Computed values

compound  space group  case  functional  result
Hf₃GeC₂  No. 194  -  phonons alone in r2SCAN, at 300 K  r2SCAN electron mean free path at 300 K 9.2 nm
Pr₂NiMnO₆ double perovskite  -  -  r2SCAN+U  enthalpy of formation -2.78 eV atom⁻¹
ordered Ge₀.₅Si₀.₅O₂  No. 152  -  DD-RSH-CAM with spin-orbit coupling  calculated DD-RSH-CAM direct–fundamental gap difference Eg,dir − Eg 0.12 eV
Pb₃Sb₈  No. 166  element: Sb  r2SCAN+rVV10  difference between the highest and lowest ¹²¹Sb site isomer shifts 2.21 mm/s; ¹²¹Sb quadrupole coupling constant 4.29 mm/s
Ca4PdO6  R-3c  -  HSE06 hybrid DFT  calculated energy gap 3.60 eV
Li₂SrAl₂Ge₂  No. 166  -  r2SCAN meta-GGA  calculated energy gap 0.00 eV
Bi₂SeS₂  No. 166  -  rev-vdW-DF2  theoretical density 6.85 g/cc; energy relative to the most stable decomposition products 35 meV/atom
Sc₃Hf₂Pb₃  No. 193  -  the Boltzmann equation for a metal (r2SCAN, scaled by Ziman's formula, with PBEsol's spin-orbit correction)  ρph(77 K) from Ziman's formula (r2SCAN, with any SOC correction) 10.33 uOhm cm
SrPdCu  No. 74  -  r2SCAN meta-GGA  net spin moment 0.00 μB per atom
Pr₃SbTe₂  No. 12  -  r2SCAN+rVV10  shear modulus μ 30 GPa; E 78 GPa
Na₅VO₅  No. 57  -  HSE06 hybrid DFT  calculated energy gap 3.67 eV
Ga₃SiCN₃  No. 6  -  HSE06 hybrid DFT  calculated energy gap 3.85 eV
Na₂Mn₃O₇  No. 2  -  r2SCAN+U  phonon mean free path at 50% cumulative lattice thermal conductivity at 300 K (BTE, r2SCAN+U) 51.6 nm; four-phonon contribution to the total scattering rate of heat-carrying phonons at 300 K (BTE, r2SCAN+U) 7.0 %
LuMoSi  No. 62  -  r2SCAN meta-GGA  mean imaginary relative permittivity ε″ due to interband transitions in the 800–2500 nm range 25.7; volume-normalized absorption cross-section of a small spherical particle in water, averaged over λ = 700–1350 nm 4.3 μm² per μm³; volume-normalized absorption cross-section of a small spherical particle in water, averaged over λ = 400–700 nm 11.6 μm² per μm³
Na₃HgBi  No. 11  -  r2SCAN+rVV10  net spin moment 0.00 μB per atom
Ge₂ON₂  No. 36  -  r2SCAN meta-GGA  shear modulus μ 66 GPa; E 157 GPa
YNi4P2  P42/mnm  -  r2SCAN, harmonic  maximum phonon frequency (r2SCAN) 387 cm^-1; lowest cell-doubling phonon frequency (r2SCAN, negative if imaginary) 81 cm^-1; r2SCAN first phonon gap ω_top/ω_bottom (no gap = 1) 1.21; r2SCAN harmonic volumetric specific heat at 298 K 2.938 MJ/(m³·K)
KLiTe  No. 129  -  r2SCAN meta-GGA  theoretical density 3.20 g/cc; energy relative to the most stable decomposition products -57 meV/atom; cohesive energy per atom 2.83 eV atom⁻¹
RbCu₂TaTe₄  No. 40  -  r2SCAN+rVV10  net spin moment 0.00 μB per atom
strontium hexafluorosilicate (SrSiF₆)  No. 166  -  an optimally tuned hybrid with spin-orbit coupling  calculated energy gap 13.73 eV
W₂Si  No. 140  -  r2SCAN meta-GGA  net spin moment 0.00 μB per atom
Hf₃Ir  No. 121  -  r2SCAN+rVV10  bulk elastic modulus 146 GPa
Ba₂ZnO₃  No. 15  (1 1 1̄)-oriented surface  r2SCAN meta-GGA  surface energy 0.73 J/m2
TiSn₂O₆  No. 136  -  G0W0 from r2SCAN (with r2SCAN's spin-orbit coupling added)  minimum vertical band gap from one-shot GW with spin-orbit coupling 3.97 eV; calculated energy of the minimum direct gap above Eg in G₀W₀ with SO coupling 0.00 eV